wurtzite aluminum nitride, aluminum-site yttrium neighboring the nitrogen self-interstitial, most stable geometry for each charge state
functional: r²SCAN
remark: not checked against measurements
lowest eigenvalue of the elastic dipole tensor in charge state 0 (positive for lattice expansion): 17.2 eV
second-largest principal component of the elastic dipole tensor for charge state 0 (positive if the defect expands the lattice): 34.4 eV
largest eigenvalue of the defect force-dipole tensor at charge 0 (positive when the defect expands the lattice): 36.6 eV

wurtzite CdS, space group P6₃mc (No. 186), doped with Br at 1.39% of the S sites (2.8×10^20 cm^-3), periodic doping, neutral charge state, lattice vectors held at pristine r2SCAN+rVV10 values, SOC off
functional: LAK on r2SCAN geometries
remark: not checked against measurements
electron Fermi energy (E_F − E_c) from the unperturbed host band structure at the same carrier concentration: 0.625 eV
DOS(E_F) of the pristine host under equivalent rigid-band electron doping: 8.5e+20 per eV per cm³

quartz (silicon dioxide) (P3221), silicon-site aluminum neighboring oxygen-site sulfur, most stable geometry for each charge state
functional: HSE06
remark: the supercell may bias an open shell's anisotropy; not checked against measurements
dE_f/dε for biaxial strain in the (001) plane, tension positive, q = 0: -89 meV/%
lowest slope of formation energy vs. tensile strain among defect orientations, uniaxial stress along [100], charge 0: -72 meV/%
strain derivative of the defect formation energy for uniaxial stress along [100] (tensile strain positive), charge state 0, maximum over defect orientations: -13 meV/%

vitreous Hf2Si2O5N2, reaction Si-N + HCl → Si-Cl + H-N of one molecule with one Si-N bond, one 1.7 Å Si-N bond singled out for a low TS, attacked Si center bearing 3 O and 1 N, outgoing N attached to 2 Si and 2 Hf with its other bonds 88°, 121° and 142° from the one that breaks
functional: r2SCAN on r2SCAN+rVV10 geometries
remark: the same calculation in r2SCAN+rVV10 missed its lab check on reaction energies; a learned potential made the glass; the search is unsure in glasses with a metal; the attacked bond doesn't fully break
Δ_rE relative to the infinitely separated molecule and glass, negative if exoergic: 0.78 eV

amorphous In-Ga-Zn oxide (In:Ga:Zn = 2:3:1), In atom (neighbours O at 2.03, 2.07, 2.09, 2.16 and 2.49 Å; nearest metal Zn at 3.09 Å; 4.51 Å from the defect) at an O vacancy holding one H (charge 0; as H on metal; the missing O was bonded to 2 In and 2 Ga; nearest metals Ga at 2.0 Å, In at 2.1 Å, Ga at 2.2 Å, In at 2.2 Å and Zn at 3.4 Å)
functional: r²SCAN
remark: not checked against measurements; a learned potential made the glass; it may ionize in a larger cell; this method's Ga and In couplings were 30 to 70% too small in two measured radicals; the isotropic part lacks core polarization; this form is never the stable one in HSE06
isotropic part of the ¹¹⁵In hyperfine tensor: 299 MHz
smallest-magnitude principal value of the ¹¹⁵In hyperfine tensor: 295 MHz
¹¹⁵In hyperfine coupling tensor principal component (intermediate in magnitude): 296 MHz
largest-magnitude principal value of the ¹¹⁵In hyperfine tensor: 307 MHz

amorphous Al2O3 on amorphous InGaZnO4, In atom (bonded to 5 O at 2.04 to 2.43 Å; 3.5 Å from the defect's centre; 0.5 Å into the amorphous InGaZnO4 from the interface) at an O vacancy with added S (charge +6; 0.9 Å into the amorphous InGaZnO4 from the interface) in a stack
functional: HSE06 ΔSCF
remark: atoms' shifts narrowly missed their lab check; one small model of the interface; includes a wider rearrangement of the stack; an unsure alignment; atoms move off their sites
XPS binding-energy shift of In 3d from the same atom's defect-free value: 0.68 eV

amorphous In-Ga-Zn-O (In:Ga:Zn = 1:4:1), O atom (bonded to 2 In, 1 Ga and 1 Zn; 2.73 Å from the defect) at interstitial H (charge +1; as a hydroxyl; nearest metals Ga at 2.4 Å, Zn at 2.5 Å, In at 2.6 Å, In at 2.8 Å and Zn at 3.4 Å)
functional: r²SCAN
remark: such values missed their lab check; a learned potential made the glass
¹⁷O quadrupolar coupling constant C_Q: 1.32 MHz
EFG asymmetry parameter η: 0.65

baddeleyite-type hafnia, oxygen-site carbon neighboring hafnium-site tungsten, charge -1, spin 1/2, on the O site with 4 Hf at a mean 2.20 Å, about C1 symmetry, nucleus: W with 1 C at 1.85 Å and 6 O at 2.00 to 2.71 Å, part of the defect and with the most spin
functional: HSE06
remark: transition-metal guests' couplings missed their lab check; much of the isotropic part may be the PAW potential's error; the PAW potential made test molecules' isotropic parts too large; the orbital term is left out, and may be large; the isotropic part lacks core polarization; in a test radical the isotropic part was over 25% off the all-electron value
A_iso(¹⁸³W): -213 MHz

HfO2 on Al2O3 (both amorphous), O atom (bonded to 2 Al at 1.75 to 1.76 Å and 1 Hf at 2.11 Å; 2.4 Å from the defect's centre; 0.9 Å into the amorphous Al2O3 from the interface) at interstitial H (charge -1; 0.1 Å into the amorphous HfO2 from the interface) in a stack
functional: HSE06 ΔSCF
remark: atoms' shifts narrowly missed their lab check; one small model of the interface; includes a wider rearrangement of the stack
O 1s core-electron binding energy shift (ΔCEBE), zeroed at the interior average of the amorphous Al2O3 film without the defect: 0.14 eV

bare W(110), surface W atom (bonded to 10 W, and to Zn of the adsorbate; level with the adsorbate-free surface's top heavy atom; one of 4 alike) beside the adsorbed product of the step ZnEt* → Zn* + Et* (earlier: ZnEt2 dissociates at its bond to Et), coverage 0.88 per nm²
functional: r2SCAN on r2SCAN+rVV10 geometries
remark: the product may have lower forms
ground-state partial charge on W from Bader analysis: -0.08 e
Bader charge of W with the core hole (hole charge included): -0.69 e
initial-state ΔBE(W 4f7/2) range across like atoms (max − min): 0.25 eV

O vacancy with added Cl near the interface of orthorhombic HfO2(100) on amorphous SiO2, located 0.3 Å inside the orthorhombic HfO2 layer from interface 1
functional: HSE06
remark: one site in one model; shallow levels aren't counted; the passivant doesn't stay bonded at the defect; includes a wider rearrangement of the stack; its depth differs with its charge
favored charge state at E_F = E_V of orthorhombic HfO2: 3 e
equilibrium defect charge state for E_F at the orthorhombic HfO2 CBM: -1 e

InGaZnO4 (IGZO) (P2/m), indium-site tungsten neighboring the oxygen self-interstitial, with an ordered cation distribution, In sublattice site surrounded by 6 O at 2.19 Å on average, net spin moment 1 μB when the charge is +2 and 0 μB when it is +1, in a metastable geometry when it is +2
functional: HSE06 + one-dimensional multiphonon theory
remark: one charge is never the lowest (negative U); other routes probably dominate; such values missed their lab check badly, and real capture can be far faster
direct NMP electron capture cross section, 300 K, charge state +2: 3.8e-16 cm²
direct NMP electron capture cross section, 150 K, charge state +2: 1.3e-16 cm²
direct NMP electron capture cross section, 450 K, charge state +2: 6.3e-16 cm²
direct multiphonon rate coefficient for electron capture at T = 300 K into the defect with initial charge q = +2: 9e-09 cm³/s
apparent activation energy for thermally activated electron capture, from σ_n(T) near 300 K, capture at charge +2: 0.04 eV
hole capture cross section by direct multiphonon emission at 300 K for the defect in charge state +1: 9.2e-22 cm²

amorphous In-Ga oxide (In:Ga = 1:2), Ga atom (bonded to 4 O at 1.81 to 1.95 Å), defect-free, quenched sample 6
functional: r²SCAN
remark: such values missed their lab check; a learned potential made the glass
⁷¹Ga quadrupolar coupling constant C_Q: -22.8 MHz
EFG asymmetry parameter η: 0.48

(111)-oriented rock-salt MgO/ZnO superlattice, alternating slabs of 1 and 1 cation planes, no applied stress, R-3m, pseudocubic basis (a ≤ b ≤ c)
functional: LDA
remark: the same calculation in PBEsol on the r2SCAN+rVV10 structure missed its lab check
electronic contribution to the permittivity along a: 3.92
optical dielectric constant along the b axis: 3.92
optical permittivity ε_∞ along c: 3.92

isolated Cl adatom on 2% biaxially compressed free-standing monolayer 2H-MoS2
functional: HSE06
remark: such sites, shapes and spins missed their lab check
net spin polarization N_↑ − N_↓ in the +1 charge state: 0.0 μB
shortest Cl–S interatomic distance at charge +1: 1.99 Å
height of the Cl atom above the outermost atomic plane (q = +1): 1.89 Å
Cl Bader charge, charge state +1: -0.13 e
net spin polarization N_↑ − N_↓ in the 0 charge state: 1 μB
shortest Cl–S interatomic distance at charge 0: 2.45 Å

missing O atom near the interface of a SiO2 film on Si(001), 0.1 Å into the Si from interface 1, total charge 0, reaction: Si-Si + HF → Si-F + H-Si
functional: HSE06 + transition-state theory with a kT/h prefactor
remark: one path at one site in one model; not checked against measurements
decadic logarithm of the forward rate constant in 1/s, corrected for zero-point energy, at 125 °C: -5.4
decadic logarithm of the forward rate constant in 1/s, corrected for zero-point energy, at 400 °C: 2.3
log10 k_r (s⁻¹, ZPE-corrected, T = 125 °C): -11.2
log10 k_r (s⁻¹, ZPE-corrected, T = 400 °C): -1.1